Simulation summary

Formula; Case; Functional; Remark; Static dielectric constant perpendicular to c at fixed strain; ε33^S (static)
w-ZnO with 8.33% Se on the anion sublattice; fully relaxed Zn48O44Se4 supercell; r2SCAN meta-GGA; not checked against measurements; 9.42; 10.63
Mg/Zr co-substituted wurtzite AlN with cation-site fractions of 8.33% Mg and 8.33% Zr; (0001) film, equibiaxial strain 0%, one SQS realization, cell contents Al40Mg4Zr4N48; r2SCAN meta-GGA; not checked against measurements; 8.62; 11.17